Task: estimate the DFT (r2SCAN) result for a neutral Ga antisite on the Ti site in Ti₂Ga [I4/mmm] (27 atoms/cell).
Answer: avg. 1NN radial relaxation around the defect (+ outward, − inward) -0.007 angstrom and largest atomic shift in the host crystal 0.248 angstrom

Q: What does DFT (PBEsol) give for Sc₃RuAg₂ [P4/mmm]?
A: The lowest zone-centre optic mode frequency (negative when imaginary) is 77.51 cm⁻¹.

Q: What does SG4 give for vanadium at the Ti position in Zr₂TiC₃ [I4/mmm] (1 out of 5)?
A: The electronic density of states near the Fermi level (within about 0.4 eV) is 0.206 states/eV per atom.

Q: What does AM05 give for VCrIrSi [F4̄3m]?
A: The formation energy is -0.5 eV per atom.

Task: estimate the r²SCAN+D3(BJ)+SOC result for a neutral Ta vacancy in Ta3Mo5 [Im-3m] (32-atom cell).
Answer: electronic density of states near the Fermi level (within about 0.4 eV) 0.663 states/eV per atom

Task: estimate the DFT (r2SCAN) result for a neutral Si vacancy defect in Na₂MnSiSe₄ [P4̄] (32 atoms/cell).
Answer: avg. 1NN radial relaxation around the defect (+ outward, − inward) 0.148 angstrom and largest atomic shift in the host crystal 1.276 angstrom

Q: What does SevenNet-0 (machine-learned potential) give for a (100)-oriented In₂BPAs₂ surface [Imm2] (7.6 Å thick film)?
A: The surface energy γ is 0.2 J m⁻².

Q: What does SevenNet-0 (machine-learned potential) give for a (110)-oriented Y₃Te₂Se surface [I4/mmm] (8.9 Å thick film)?
A: The surface energy γ is 0.3 J m⁻².

Q: What does hybrid DFT (HSE06) give for a (111)-oriented La₆NiSn₂ surface [Fm3̄m] (17.6 Å thick film)?
A: The WF is 2.7 eV.

Task: estimate the DFT (PBEsol) result for a (111)-oriented Ta₂Co₆B surface [Fm3̄m] (8.5 Å thick film).
Answer: surface energy γ 2.9 J m⁻²

Q: What does HSE12s give for Ag at the Cd position in CdGeN₂ (cadmium germanium nitride) [I4̄2d] (x_Ag = 10%) (remark: doubtful)?
A: The calculated maximum bandgap in the neighbourhood of the Fermi energy is 1.191 eV.

Q: What does DFT (r2SCAN) give for SrGa6 [P4/mmm]?
A: The electronic density of states near the Fermi level (within about 0.4 eV) is 0.273 states/eV per atom.

Q: What does hybrid DFT (HSE06) give for HfZr₂Ag [P4/mmm]?
A: The calculated bandgap is 0.0 eV.

Task: estimate the v2-sregTM result for ScPdAuAg [I4̄m2].
Answer: calculated bandgap 0.0 eV

Task: estimate the r²SCAN+D3(BJ) result for a (112̄0)-oriented GaAl₂N₂P surface [P3m1] (10.0 Å thick film).
Answer: electron affinity χ 4.0 eV

Q: What does HSEsol give for the (010) surface of NiV2O6 [Amm2] (10.7 Å film)?
A: The calculated bandgap is 2.7 eV.